crystal; symmetry; case; theory; result
Sb2STe2; Imm2; on the lattice of Ga2STe2; PBEsol; density of states N(E) averaged over approximately E_F ± 0.2 eV 0.443 states/eV per atom
TiNi5Cu2; I4/mmm; biaxial ε_∥ = +0.8%, (001) plane; HSE06; "density of states N(E) averaged over approximately E_F ± 0.2 eV 0.210 states/eV per atom; strain energy per atom 0.615 meV atom⁻¹; mean in-plane normal stress in the tension-positive convention 1.133 GPa"
CuNiAl12; R-3; under uniaxial strain of -1% in the [11-20] direction; EAM (force field); average volume per atom 15.9 Å³/atom
Ru2Co2Ni; I4mm; -; MGGAC; "density of states N(E) averaged over approximately E_F ± 0.2 eV 1.065 states/eV per atom; spin polarization ratio near the Fermi energy -19.44 %; highest spin magnetic moment among all atomic sites 1.938 μB"
FeCo2B4; Immm; -; PBEsol; lowest zone-center optical phonon frequency (negative if imaginary) 120.1 cm^-1
CaCuAsF; P4/nmm; at the lattice parameters of SrCuAsF; r2SCAN+D3(BJ)-ATM; density of states N(E) averaged over approximately E_F ± 0.2 eV 0.407 states/eV per atom
Pt2Au3; R-3m; at p = 4 GPa; rMS-RPBEl; density of states N(E) averaged over approximately E_F ± 0.2 eV 0.441 states/eV per atom
In2O2Te; I4/mmm; at the lattice parameters of Bi2O2Te; HSE06; calculated band gap E_g 0.00 eV